| formula | symmetry | case | method | remark | result |
|---|---|---|---|---|---|
| tetragonal AuPt$_2$Sc$_3$ | P4/mmm | - | optB88-vdW | - | electronic density of states near the Fermi level (within about 0.2 eV) 0.666 states/eV per atom |
| orthorhombic Al$_2$Ga$_4$ZnMgCa$_2$ | C222 | - | PET-MAD-S 1.6 (machine-learned potential) | - | Voigt–Reuss–Hill shear modulus 36.82 GPa; aggregate Young's modulus Y (VRH) 91.20 GPa; maximum zone-centre vibrational frequency of the computational cell 315.6 cm^-1; enthalpy of mixing ΔH$_{mix}$ from the I-4m2 end members CaMgGa$_2$Al and CaZnGa$_2$Al 4.881 meV per atom; Poisson's ratio (Hill) 0.238; polycrystalline P-wave velocity 5.073 km/s |
| eta-Sn$_4$Au | Ccce | +3% uniaxial strain along [100], other dimensions held | GGA-PBEsol | - | lowest zone-centre optic mode frequency (negative when imaginary) 28.80 cm^-1 |
| orthorhombic Sc$_4$AsSb$_3$ | Cmmm | - | HSE06 | - | bulk modulus B$_0$ 76 GPa |
| monoclinic ZnPb$_2$SnSeTe$_3$ | Pm | - | PET-MAD-S 1.6 (machine-learned potential) | - | bulk modulus B$_0$ 26 GPa |
| tetragonal PtSi | P4/nmm | - | GGA-PBEsol | - | ρ$_0$ × λ (∥ c) 21.49 10⁻¹⁶ Ω m² |
| InAl2NP2 | Imm2 | - | r²SCAN | - | a-axis length 3.769 Å; unit-cell parameter b 11.06 Å; unit-cell edge length c 5.256 Å; calculated density 3.710 g/cm3; ⟨d$_{NN}$⟩ 2.098 Å; minimum distance from In to its nearest neighbors 2.261 Å |
| Pb2SeTe | Pmm2 | +0.8% uniaxial strain along [010] | r²SCAN | without LO-TO splitting | highest Γ-point phonon frequency 94 cm^-1 |
| Ti2HfGa5 | I4mm | - | PET-OMat-S (machine-learned potential) | without LO-TO splitting | highest Γ-point phonon frequency 248 cm^-1 |
| pyrite-type MgO$_2$ | - | - | r²SCAN | without LO-TO splitting | highest Γ-point phonon frequency 909 cm^-1 |
| trigonal MgRaPH | P3m1 | -1% biaxial strain in the (0001) plane | rVV10+SOC | - | computed lowest direct band-gap energy E$_{dir}$ 2.172 eV |
| tetragonal In$_2$MgTe$_4$ | P-42m | - | GGA-PBEsol | - | average volume per atom 34.5 Å^3/atom |
| tetragonal Al$_2$RhRu$_2$Ti | P4mm | - | r²SCAN | - | average volume per atom 13.7 Å^3/atom |
| Ti3Mo5 | P-4m2 | - | GGA-PBEsol | - | lowest zone-centre optic mode frequency (negative when imaginary) 137.8 cm^-1; phonon resistivity ρ$_{ph}$ perpendicular to c at room temperature 18.71 μΩ-cm; phonon-limited electrical resistivity ρ$_c$ at room temperature 19.33 μΩ-cm; total EPC strength λ 0.680; electron mean free path at room temperature 3.523 nm |
| BaPdO3 | P63mc | +2.4% uniaxial strain along [11-20], other dimensions held | HSE06 | - | computed lowest direct band-gap energy E$_{dir}$ 3.535 eV |
| monoclinic GaAlCr$_2$S$_6$ | Cm | - | HSE06 | - | computed band gap 2.04 eV |